Simulation summary

- Ni4AgPdSn8 (C2/m), (001)-plane biaxial strain: -2%: DFT-r2SCAN lattice constant a 17.62 Å, b-axis length 4.099 Å, length of lattice vector c 7.423 Å, density 8.731 g/cm³, mean NN distance 2.598 Å, smallest first-neighbour distance of silver 2.592 Å
- Sr2AgSn (P21/m): PET-OMat-S (machine-learned potential) enthalpy of formation -0.48 eV/atom
- Tl2TiFCl4 (P4/mmm): DFT-PBEsol volume per atom 26.1 A^3/atom
- TaMo3 (Fm-3m): DFT-PBEsol volume per atom 15.8 A^3/atom
- Nb2Cr4Mo3 (P-3m1): SevenNet-0 (machine-learned potential) bulk elastic modulus 232 GPa
- HfZr5C6 (C2/m), (100)-plane biaxial strain: +2.25%: DFT-PBEsol DOS near E_F (about ±0.4 eV) 0.163 states/eV per atom, E_strain 18.50 meV per atom, half-trace of the in-plane stress tensor (compression negative) 10.51 GPa
- VMo2C2 (R-3m): SevenNet-l3i5 (machine-learned potential) (remark: without LO-TO splitting) highest optical phonon frequency at Γ 597 1/cm
- Zn4Si3GeO12 (P-1), pressure: 10 GPa: HSE06+BSE 589 nm refractive index with excitonic contributions included 1.976
- RhGe2 (Fm-3m): DFT (LDA) volume per atom 16.5 A^3/atom
- Ti2V2SiGe (I4mm): GAM DOS near E_F (about ±0.2 eV) 0.532 states/eV per atom
- SrZrTeO6 (P312): N12 elastic stiffness coefficient c13 49.40 GPa, elastic stiffness coefficient c33 93.75 GPa, elastic stiffness coefficient c44 36.65 GPa, Poisson's ratio (Voigt–Reuss–Hill average) 0.298, polycrystalline longitudinal elastic wave velocity v_l 5.448 km s⁻¹, shear sound speed (polycrystalline) 2.923 km s⁻¹
- CuAgSb2Se4 (Pmn21): DFT-HSE06 computed smallest direct gap 1.323 eV